Calculated properties

formula  symmetry  method  formation energy [eV/atom]
orthorhombic TiZnN2  Pna2_1, no. 33  r²SCAN+rVV10  -1.11
orthorhombic Al2ZnSiN4  Pmn2_1, no. 31  DFT-r2SCAN  -1.30